Computed values

FeCoB2 in #38 by r2SCAN+rVV10 => magnetic moment 0.3 μB/atom
FeCoSn2 in P6/mmm by LDA => magnetic moment 0.4 μB/atom